Calculated properties

RPBE predicts that methanol on the bare TiC(100) surface (coverage 0.82 per nm², intact) has a shortest bond from adsorbate O to surface Ti of 2.43 Å.